Pb2O3 (P21/c) by LDA (remark: doubtful: it includes the strain energy of another functional's geometry) → formation energy -1.28 eV/atom [experiment: formation enthalpy -491.7 kJ/mol (298 K)]
YIrAl<sub>2</sub> (Cmcm, No. 63) by LAK (remark: doubtful: it includes the strain energy of another functional's geometry) → formation energy -0.97 eV/atom
Re<sub>3</sub>S<sub>5</sub>Te (Cm, No. 8) by revTPSS (remark: doubtful: it includes the strain energy of another functional's geometry) → formation energy -0.22 eV/atom
full-Heusler MnCo<sub>2</sub>Sb by SevenNet-l3i5 (machine-learned potential) → formation energy -0.15 eV/atom
In<sub>2</sub>Ga<sub>2</sub>NP<sub>2</sub>As (Pmm2, No. 25) by PET-OMAD-S (machine-learned potential) → formation energy -0.15 eV/atom
RbNaTe (P4/nmm) by PBEsol+D3 → formation energy -1.09 eV/atom
SnHfSi<sub>2</sub>O<sub>7</sub> (C2, No. 5) by SevenNet-0 (machine-learned potential) → formation energy -2.72 eV/atom
Ba2AgCuS4 (P4/mmm) by r2SCAN → formation energy -1.27 eV/atom
PbMg4Te3Se2 (C2/m) by r2SCAN → formation energy -1.01 eV/atom
Al<sub>6</sub>P<sub>3</sub>As<sub>2</sub>Sb (P3m1, No. 156) by LAK (remark: doubtful: it includes the strain energy of another functional's geometry) → formation energy -0.55 eV/atom
Ge<sub>7</sub>Si<sub>9</sub> (P3m1, No. 156) by r2SCAN → formation energy 0.03 eV/atom
Ni3Cu (P4/mmm) by HSE06 → formation energy 0.04 eV/atom